Calculated properties

Crystal & Case & Theory & Result \\
\hline
gaseous [InHMe2]2 & - & PBE0-D3(BJ) & d(In-H), centre to ligand 1.956 Å; d(In-C), centre to ligand 2.149 Å; q_IAO of the central In 0.79 e; atoms-in-molecules (AIM) charge of the central In atom 1.20 e; distance between the two central atoms 2.965 Å \\
gaseous InHI2⁻ & doublet, anion of: hydridodiiodoindium & ωB97X-D3(BJ) & In–H distance 1.771 Å; centre-to-ligand In–I distance 2.770 Å; angle H-In-I 107 degrees; I–In–I angle 106 degrees \\
gaseous InHF2⁺ & doublet, rearranged, cation of: difluorohydridoindium & ωB97X-D3(BJ) & In–H distance 3.009 Å; d_min(In–F) 1.913 Å \\
gaseous InHMeCl⁺ & doublet, cation of: chlorohydrido(methyl)indium & ωB97X-D3(BJ) & centre-to-ligand In–H distance 1.662 Å; In–C distance 2.513 Å; In–Cl distance 2.227 Å; angle C-In-Cl 97 degrees; angle C-In-H 103 degrees; angle Cl-In-H 160 degrees \\